DFT results

According to optB88-vdW//r2SCAN+rVV10, the reaction Si(nBu)(OH)3 → C4H11O3Si* + H* (by O-H scission; Si(nBu)(OH)3 = butyltrihydroxysilane) on a-Al2O3 slab with 7.2 surface OH per nm² (1.11 nm² cell) (remark: r2SCAN+rVV10 missed its lab check on barriers; crowded by its periodic images; one patch of a glass that a learned potential made; the slab has a lower form) has an activation barrier from the adsorbed state of 0.62 eV and an apparent activation energy relative to the separated reactants of -1.49 eV.
According to LAK, CaPdSn2 [Cmcm, No. 63] (r2SCAN structure, axes a < c < b) has an areal ballistic conductance for transport normal to the (001) plane of 0.419 ×10¹⁵ S/m², an areal ballistic conductance for transport normal to the (100) plane of 0.350 ×10¹⁵ S/m², an areal ballistic conductance for transport normal to the (010) plane of 0.365 ×10¹⁵ S/m², an areal ballistic conductance for transport normal to the (110) plane of 0.367 ×10¹⁵ S/m², an areal ballistic conductance for transport normal to the (101) plane of 0.403 ×10¹⁵ S/m² and an areal ballistic conductance for transport normal to the (011) plane of 0.443 ×10¹⁵ S/m².
At the r²SCAN level, a freestanding 1.12-nm-thick (110)-oriented thin film of molybdenum (Mo) [Im-3m, No. 229] (5 atomic layers, 300 K, current along [1-1-1]) (remark: not checked against measurements) shows a ballistic Landauer conductance per width of 19.1 G₀/nm, an area-normalized ballistic conductance of 1.33 ×10¹⁵ S/m², a ratio of ballistic conductance per cross-sectional area to that of the bulk of 1.10 and a ratio of electrical conductivity to that of the bulk for a common constant relaxation time of 0.941.
At the r2SCAN+rVV10 level, wz-AlN with a cation-site Gd concentration of 33.3% ((0001) film at -3% biaxial strain, one quasi-random Al32Gd16N48 cell, single domain) (remark: this method missed its lab check) shows an effective thin-film piezoelectric coefficient d33,f (substrate-clamped, along the surface normal) of 3.51 pm/V.
At the GGA-PBEsol level, a Bi(Si) center in zinc blende GeSi (ordered model, charge +1) (remark: from a small supercell, whose images affect the defect strongly) shows an isotropic on-site force constant of Bi of 10.7 eV/Å².
According to ωB97M-V/SMD//B3LYP-D4, the cleavage of the Zr–O bond by H2O2 (O–O bond retained) in water for the Zr(OH)2F-OZr(OH)3 cluster model of ZrO2 (3 further explicit waters, etchant at 1 mol/L, a path on which the metal first binds the new group) (remark: this method missed its lab check; includes the metal's uptake of water; the metal may hold too few waters; forms with a further bridge, which can be much lower, were left out) has a relative Gibbs energy of the pre-reactive complex (25 °C, separated reactants as zero) of -49.0 kJ/mol, a G(first intermediate) − G(separated reactants) at 25 °C (intermediate with the bond intact and a new non-water group on the metal) of -59.1 kJ/mol, a ΔG(separated reactants → TS2) at 25 °C (H transfer) of -55.6 kJ/mol, a relative Gibbs energy ΔG of INT2 (bond uncleaved, incoming non-water group bound to the metal, 25 °C, separated reactants as zero) of -94.4 kJ/mol, a G(TS3, Zr-O breaking) − ΣG(isolated reactants) at 25 °C of -6.1 kJ/mol and a free energy of the product complex with respect to the isolated reactants at 25 °C of -56.6 kJ/mol.
At the transition-state theory on rev-vdW-DF2//r2SCAN+rVV10 level, RuO4 adsorbed on a full inhibitor layer of acetylacetone (enol) (bound by Hacac → C5H7O2* + ½ H2; 2.5 per nm²), less one molecule per cell, on pristine Ru(0001) (1.57 nm² cell) (remark: not checked against measurements; with estimated vibrations) shows an Arrhenius activation energy E_a,des for desorption of the intact molecule, T = 250 °C of 3.89 eV, a 150 °C rate constant for desorption as the intact molecule, as log10(k/s⁻¹) of -28.6, a 250 °C rate constant for desorption as the intact molecule, as log10(k/s⁻¹) of -19.7 and a 350 °C rate constant for desorption as the intact molecule, as log10(k/s⁻¹) of -13.7.
At the r2SCAN+rVV10 level, tricarbonyl(trimethylenemethane)ruthenium adsorbed on a full inhibitor layer of aniline (bound by aniline + OH* → C6H6N* + H2O; 4.2 per nm²), less one molecule per cell, on a-HfO2 slab with 6.7 surface OH per nm² (1.19 nm² cell) (remark: one patch of a glass that a learned potential made) shows a shortest O–H distance between the molecule and the surface (O in the molecule, H in the surface) of 2.14 Å, a height of the precursor Ru atom above the topmost heavy atom of the undisturbed layer of -1.3 Å and a net charge of the adsorbed molecule by Bader charge analysis of -0.06 e.
At the r2SCAN-D4//PBE0-D3(BJ) level, the gas-phase reaction SnMe3(nPr) → SnMe3 + nPr shows a bond dissociation enthalpy at 298 K of 246.9 kJ/mol.
According to B2GP-PLYP-D3(BJ)//ωB97X-D3(BJ), the gas-phase ion-pair formation e⁻ + SnCp2 → SnCp⁺ + Cp⁻ + e⁻ (remark: not checked against measurements) has a thermochemical onset at 0 K of 6.14 eV.
At the PBEsol ΔSCF on r2SCAN+rVV10 geometries level, a Ga atom (bonded to 3 Br) of gaseous gallium tribromide (GaBr3) (isolated molecule) (remark: its lab check passed, but lacked some of these elements) shows a Ga 2p3/2 core-level shift (CLS) from gallium coordinated to 3 C in an isolated GaMe3 molecule of 2.44 eV.
At the PBE0-D3(BJ)//ωB97X-D3(BJ) level, gaseous GeOBr (name: bromooxogermanium) (remark: not checked against measurements) shows a vertical ionization energy of 10.16 eV, an adiabatic ionisation energy to the rearranged cation of 8.95 eV, an E(neutral) − E(anion) with both at the neutral equilibrium geometry of 2.97 eV, an adiabatic EA of 3.40 eV and a vertical photodetachment energy of the anion of 3.69 eV.
According to CCSD(T)//ωB97X-D3(BJ), the gas-phase proton-transfer reaction TaF5 + HCl → TaClF4 + HF (remark: the same calculation in ωB97M-V missed its lab check on transition metals' reaction enthalpies) has a ΔH_rxn at 298 K of 31.4 kJ/mol.
At the a collision-limit estimate on PBE0-D3(BJ) level, the gas-phase reaction WO(NMe2)4 → WO(NMe2)3 + NMe2 (remark: not checked against measurements) shows a log10 of the upper limit to the high-pressure-limit rate constant (s⁻¹) at 200 °C of -1.9, a log10 of the upper limit to the high-pressure-limit rate constant (s⁻¹) at 300 °C of 2.0 and a log10 of the upper limit to the high-pressure-limit rate constant (s⁻¹) at 400 °C of 4.6.
At the optB88-vdW//rev-vdW-DF2 level, Co(CH2CHCH2)(CO)3(a) → Co(CH2CHCH2)(CO)2(a) + CO(a) at the Si-terminated CoSi2(111) surface (remark: this method puts whole depositions too far uphill; an adsorbed state has a lower form, perhaps behind a barrier) shows a ΔE_rxn (species adsorbed separately) of -1.42 eV.
At the r2SCAN ΔSCF level, the H(i)–C(Si) complex in alpha-quartz silicon(IV) oxide (charge -1, atom: C with 1 H at 1.09 Å and 3 O at 1.40 to 1.41 Å, part of the defect) (remark: such values missed their lab check) shows a C 1s core-level shift with respect to C_Si in the 0 charge state of -3.92 eV, a C 1s BE shift due to initial-state effects, relative to the C-on-Si defect at q = 0 of -3.92 eV and a final-state screening term in ΔE_B(C 1s) relative to C_Si(q = 0) of 0.00 eV.
According to HSE, a Tc(i) center in elemental silicon (Si) (charge -1, spin 1, about Td symmetry, nucleus: Si with 4 Si at 2.35 to 2.38 Å and 1 Tc at 2.72 Å, 2.72 Å from the atom with the most spin, mean of 6 alike) (remark: sensitive to the k-mesh; the isotropic part lacks core polarization) has an eigenvalue of A(²⁹Si) closest to zero of 11.5 MHz, a ²⁹Si A-tensor principal component of second-largest magnitude of 13.1 MHz and a largest-magnitude principal value of the ²⁹Si hyperfine tensor of 13.4 MHz.
According to ωB97M-V//ωB97X-D3(BJ), the gas-phase dissociation MgCl(NMe2)⁺ → MgCl + NMe2⁺ (remark: not checked against measurements; a ground state's spin is unsure; the ion is taken intact, though it has a lower isomer) has an energy of dissociation at 0 K of 4.12 eV.
According to LAK on r2SCAN geometries, an O atom (bonded to 1 In and 2 Ga at 1.79 to 2.21 Å) in amorphous InGaZnO4 of low density (5.24 g/cm³) (defect-free, quenched sample 2) (remark: such values missed their lab check; a learned potential made the glass; the sign means little, as η is near 1) has a nuclear quadrupole coupling constant C_Q of ¹⁷O of 3.84 MHz.
At the HSE06 ΔSCF on r2SCAN geometries level, a Cl(N) center in gallium mononitride (GaN) (charge +2, atom: N with 4 Ga at 1.89 to 1.97 Å, 3.3 Å from the defect) (remark: such values missed their lab check) shows a N 1s core-level shift relative to the perfect crystal of 0.95 eV.
According to ωB97M-V//ωB97X-D3(BJ), the dissociation of gas-phase Mg(O2CH)⁻ into Mg and O2CH⁻ (remark: not checked against measurements) has an energy of dissociation at 0 K of 1.13 eV.
According to r2SCAN ΔSCF, a V(Hf) center in hafnium zirconate (HfZrO4) [Pc, No. 7] (polar orthorhombic phase, Hf and Zr in alternate (001) planes, charge -4, atom: O with 1 Zr at 1.96 Å and 1 Hf at 1.99 Å, 2.2 Å from the defect) (remark: such values missed their lab check) has an O 1s binding energy shift with respect to the corresponding site in the pristine bulk of -1.39 eV, an O 1s BE shift referenced to the mean over O sites in the pristine host of -1.61 eV, an initial-state component of the oxygen 1s XPS chemical shift, referenced to the same crystallographic site in the defect-free host of -1.23 eV and a final-state relaxation contribution to the O 1s BE shift from the perfect-lattice value at the same site of -0.16 eV.
According to ωB97M-V//ωB97X-D3(BJ), the reactant complex of the gas-phase ligand exchange Ni(CH2CHCH2)Cp + AlCl3 → NiCpCl + Al(CH2CHCH2)Cl2 (singlet) (remark: not checked against measurements; spin-contaminated) has an enthalpy relative to the separated reactants at 298 K of -66.1 kJ/mol.
At the HSE06 on r2SCAN geometries level, an O atom (bonded to 4 In at 2.10 to 2.27 Å) in amorphous In-Zn oxide (In:Zn = 2:1) (defect-free, quenched sample 1) (remark: such values missed their lab check; a learned potential made the glass) shows a nuclear quadrupole coupling constant C_Q of ¹⁷O of -1.96 MHz.
According to RPBE//rev-vdW-DF2, the surface reaction CH3CHCHC(CH3)O_ads → CH3CCHC(CH3)O_ads + H_ads on NiAl(110), Al/Ni termination (remark: not checked against measurements) has a ΔE_rxn (species adsorbed separately) of 0.47 eV.
According to r²SCAN, an O atom (neighbours Ga at 1.84 Å (which has 4 O), Ga at 1.89 Å (3 O), In at 2.13 Å (6 O); 3.03 Å from the defect) at an O vacancy (charge +1; the missing O was bonded to 1 In and 2 Ga; nearest metals Ga at 1.8 Å, Ga at 2.0 Å, In at 3.1 Å, Ga at 3.2 Å and Zn at 3.3 Å) in amorphous In-Ga-Zn-O (In:Ga:Zn = 1:4:1) (remark: not checked against measurements; a learned potential made the glass; this form is never the stable one in HSE06) has an A_iso(¹⁷O) of -66.0 MHz, a smallest-magnitude principal component of the oxygen-17 hyperfine interaction of -53.4 MHz, a ¹⁷O hyperfine coupling A_yy (intermediate-magnitude principal value) of -53.7 MHz and an oxygen-17 principal hyperfine parameter A of largest magnitude of -90.9 MHz.
At the r2SCAN + dilute-defect thermodynamics with r2SCAN vibrations level, a Ni(Al) center in Ni5Al3 [Cmmm, No. 65] (site of multiplicity 2 and symmetry mmm, with the a axis shorter than b) (remark: not checked against measurements) shows a log10 of the equilibrium defect concentration per lattice site at 400 °C in the stoichiometric crystal of -3.9, a log10 of the equilibrium defect site fraction (per lattice site) at 400 °C, 0.2 at.% Al excess of -5.2 and a log10 of the equilibrium defect site fraction (per lattice site) at 400 °C, 0.2 at.% Ni excess of -2.7.
According to LAK on r2SCAN geometries, a Zn atom (bonded to 4 O; 2.69 Å from the defect) at interstitial H (charge +1; as a hydroxyl; nearest metals Ga at 2.5 Å, Zn at 2.6 Å, Zn at 2.6 Å, Zn at 2.7 Å and Zn at 2.7 Å) in amorphous In-Ga-Zn-O (In:Ga:Zn = 1:3:2) (remark: such values missed their lab check; a learned potential made the glass) has a zinc-67 quadrupolar coupling C_Q of -12.5 MHz.
According to r²SCAN, an O atom (bonded to 1 In and 2 Ga; to 2 In and 2 Ga without the defect; 2.01 Å from the defect) at interstitial H (charge -1; as a hydroxyl; nearest metals Ga at 2.5 Å, In at 2.5 Å, Ga at 2.5 Å, Ga at 2.8 Å and In at 2.9 Å) in amorphous In-Ga oxide (In:Ga = 1:5) (remark: not checked against measurements; a learned potential made the glass; metals trap two of the electrons, and in HSE06 such forms are almost never as stable as charge +1; without the cell's charged background, about 0.2 eV higher per unit of positive charge; with the core hole its sign may differ) has an O 1s BE shift (initial state only) vs. mean O BE of the defect-free film of -0.09 eV and an O 1s BE shift (initial state only, same atom, defective minus pristine) of -0.11 eV.
At the rev-vdW-DF2 level, the band of the Ge-O stretch of OH bonded to Ge (one mode per cell) at the reacting site before the step O-H* + MoO2Cl2 → O-MoO2Cl* + HCl on Ge(100)-(2×1), with one OH and one H on each dimer, and every OH on the same side of the row (1.3 nm² cell) shows a ν̃_harm of 610 1/cm.
According to rev-vdW-DF2 + harmonic transition-state theory, inward diffusion of S at the Ir(111) surface (1.7 S atoms/nm², from its most stable site on the surface to that up to 2.15 Å deep) (remark: not checked against measurements) has a decimal logarithm of the rate constant k in reciprocal seconds at 200 °C of -33.2, a decimal logarithm of the rate constant k in reciprocal seconds at 300 °C of -25.2 and a decimal logarithm of the rate constant k in reciprocal seconds at 400 °C of -19.5.
At the PBEsol on r2SCAN geometries level, Ni solute in titanium disilicide (TiSi2) [Fddd, No. 70] (rich limits set by the pure elements or spontaneous vacancies, ignoring other compounds) (remark: the same calculation in r2SCAN missed its lab check; this route is in doubt) shows a Q (V_Ti mechanism, equilibrium, Ti-rich, from the most stable site) of 9.57 eV and an activation energy for Ti-vacancy-mediated diffusion at equilibrium under Si-rich conditions, referenced to the most stable site of 5.81 eV.